At the vdW-DF3-opt2 level, CaAg₃Ga₂ in Cmmm, #65 shows a N(E) within ~0.4 eV of E_F of 0.369 states/eV per atom.

Experiment gives TaSi2 (P6422) a band gap of 0 eV (a metal, no gap). At the HSE06 level, hexagonal tantalum disilicide shows a calculated energy gap of 0.00 eV.

According to PBEsol, Ti4Rh3Au5 in C2/m has a N(E) within ~0.4 eV of E_F of 1.013 states/eV per atom, a modulus of rigidity (Hill average) of 64.89 GPa, a VRH-averaged elastic modulus E of 174.7 GPa, a highest zone-center phonon frequency of the computed cell of 260.5 cm⁻¹, an E_mix (ref. TiRh₂ and TiAu₂, both Cmmm) of -18.86 meV atom⁻¹ and a VRH Poisson's ratio of 0.346.

According to HSE06, Ti₃PtZn₂ in P-3m1, #164 has a heat of formation of -0.38 eV per atom.

According to HSE06, ZrSeH₂ in R3m, #160 has a density of 5.883 g/cm^3, an average distance from each atom to its closest neighbor of 2.177 Å, a cell length a of 3.494 Å, a c-axis length of 13.79 Å and a mean Se-site bond distance (CN = 14) of 2.888 Å.

According to LDA, BaCrF₆ in R-3m, #166 (+1% biaxial strain in (0001), no Poisson relaxation) has a N(E) within ~0.2 eV of E_F of 0.930 states/eV per atom, a spin polarization near E_F of 100 % and a largest on-site spin moment of 1.858 Bohr magnetons.

According to HSE06, Tl₂ThSnS₄ in P2/m, #10 has a calculated minimum direct band gap of 1.800 eV.

According to r2SCAN, SbRh₃ in Pm-3m, #221 ((001)-plane biaxial strain: +2.4%) has an average volume per atom of 15.5 Å^3/atom.

According to LAK, In₃As₂Sb in P6₃mc, #186 (remark: doubtful: it includes the strain energy of another functional's geometry) has a heat of formation of -0.36 eV per atom.

According to HSE06, TaV3C4 in Pm-3m has a calculated energy gap of 0.00 eV.

At the HISS+SOC level, GeClBr in Pmn2₁, #31 shows a calculated minimum direct band gap of 3.200 eV.

According to HSE06, Y3Lu3Ru4In2 in I4/mmm has an average volume per atom of 21.3 Å^3/atom.

At the PBEsol level, SrGaAlTe4 in P4/nbm shows an average volume per atom of 31.7 Å^3/atom.

At the GFN1-xTB (tight binding) level, InGa₃P₂As₂ in P3m1, #156 (at 1 gigapascals) (remark: without LO-TO splitting) shows a highest Γ-point phonon frequency of 361 cm⁻¹.

At the r2SCAN level, ordered Sc₀.₆In₀.₄N in Immm, #71 (remark: without LO-TO splitting) shows a highest Γ-point phonon frequency of 618 cm⁻¹.

At the HSE06 level, Sn₄CdTe₅ in I4/m, #87 shows a θ_D from elastic constants of 202.6 K.

At the PET-OMAD-S (machine-learned potential) level, Si₅C in P3m1, #156 shows an average volume per atom of 16.5 Å^3/atom.

At the vdW-DF level, ZrCu₂Ni₂Ga in Imm2, #44 ((001)-plane biaxial strain: +0.5%) shows a N(E) within ~0.2 eV of E_F of 0.722 states/eV per atom.

At the rVV10 level, TiSn₃S₆Te₂ in P3m1, #156 (-4.5% [11-20] uniaxial strain, lateral dimensions fixed) shows a lowest ω_opt(Γ) (< 0 if imaginary) of 14.06 cm⁻¹.

According to PET-OMat-S (machine-learned potential), Bi₃Sb₂Te in P-3m1, #164 (remark: doubtful: it relaxed to a cell whose proportions differ from the given one's by over 8%) has a K_0 of 48 GPa.

According to HSE06, hexagonal hafnium diboride ((10-10)-plane biaxial strain: +0.75%) (remark: without LO-TO splitting) has a highest Γ-point phonon frequency of 832 cm⁻¹.

At the HSE06 level, thallium bismuth telluride (TlBiTe₂) in R3m, #160 shows an average volume per atom of 36.0 Å^3/atom.

At the r2SCAN level, Ga₇P₃AsSb₃ in R3m, #160 (same cell size and shape as In₇P₃AsSb₃) shows an average distance from each atom to its closest neighbor of 2.609 Å and a mean Ga-site bond distance (CN = 4) of 2.694 Å.

At the HSE06 level, Hf₂GeN in P6₃/mmc, #194 shows a C33 of 308.6 GPa, a C44 of 136.9 GPa, a VRH Poisson's ratio of 0.278, a polycrystalline P-wave velocity of 5.042 km s⁻¹, a transverse acoustic velocity v_T in polycrystalline form of 2.795 km s⁻¹ and a θ_D from elastic constants of 374.5 K.

According to r2SCAN, TaWRu₄Pt₂ in C2/m, #12 has an electron-phonon coupling constant λ of 0.438 and an electron mean free path (EMFP) at 300 K of 6.685 nm.

According to MACE-MPA-0 (machine-learned potential), YRu2P2 in I4/mmm has an average volume per atom of 15.9 Å^3/atom.

According to r2SCAN, HfZr₃CN₂ in Imm2, #44 (same cell size and shape as HfNb₃CN₂) has an average distance from each atom to its closest neighbor of 2.165 Å and an average distance from the Zr site to its first coordination shell of 2.215 Å.

At the PBEsol level, Sr2CaIn3Bi6 in C2/m shows a heat of formation of -0.47 eV per atom.

According to HSE06, AgCu2I4 in P-42m (+2.4% biaxial strain in the (001) plane, other dimensions held) (remark: doubtful: the k-mesh, or the interpolation on it, may be too coarse) has a N(E) within ~0.2 eV of E_F of 0.834 states/eV per atom.

When RhSn2 (I4/mcm) is measured, the band gap is 0 eV (C16, a metal, no gap). According to HSE12s, RhSn₂ in I4/mcm, #140 has a calculated energy gap of 0.00 eV.

According to LDA, BaSrZn₂SiSn in P3m1, #156 has a N(E) within ~0.2 eV of E_F of 0.280 states/eV per atom.

According to RPA@r2SCAN, hafnium disilicide (HfSi₂) in P6₂22, #180 has a heat of formation of -0.40 eV per atom.